DFT results

We ran optPBE-vdW on La5Nb2O12 (C2/m) (remark: doubtful: it includes the strain energy of another functional's geometry) and found that its enthalpy of formation is -3.52 eV per atom.

We ran BLYP on Cs2IrCl2Br4 (I4/mmm) (remark: doubtful: it includes the strain energy of another functional's geometry) and found that its enthalpy of formation is -1.28 eV per atom.

When Mg2LiAlTe4 (I-42m) is calculated with LDA (remark: doubtful: it includes the strain energy of another functional's geometry), the enthalpy of formation is -0.75 eV per atom.

When BaYbFe4O7 (I-4) is calculated with r²SCAN, the enthalpy of formation is -2.15 eV per atom.

We ran LDA on MnRhCoGe (F-43m) and found that its enthalpy of formation is -0.23 eV per atom.

We ran HSE06 on Zr4N3 (Cmmm) (remark: doubtful: it includes the strain energy of another functional's geometry) and found that its enthalpy of formation is -1.68 eV per atom.

When FePdCu2 (I-4m2) is calculated with HSE06 (remark: doubtful: it includes the strain energy of another functional's geometry), the enthalpy of formation is -0.12 eV per atom.

We ran PET-OMAD-S (machine-learned potential) on Ti6HfAl (P-6m2) and found that its enthalpy of formation is -0.07 eV per atom.